Nb2SeO6 (Imm2); r²SCAN+rVV10; ΔEf: -2.21 eV/atom
Pt4Ge (P4/mmm); r2SCAN; ΔEf: -0.19 eV/atom
HTT NiLa2O4; r2SCAN; ΔEf: -2.96 eV/atom
Au3Sc2P4 (P-1); r²SCAN+rVV10; ΔEf: -0.69 eV/atom
Al3CoFe (I4mm); r2SCAN; ΔEf: -0.33 eV/atom
CuInZrTe4 (P2/m); r²SCAN+rVV10; ΔEf: -0.57 eV/atom
MnS2 (manganese disulfide) (Fd-3m); r²SCAN+rVV10; ΔEf: -0.79 eV/atom; vs experimental value: MnS2 (hauerite, Pa-3): formation enthalpy = -223.8 kJ/mol (298 K)
Ru2P2Se (P2_1/c); r²SCAN+rVV10; ΔEf: -0.56 eV/atom